Computed values

According to r²SCAN, a Ga2La6Ru(10-10) slab (P-62m) has a surface energy of 0.81 J/m².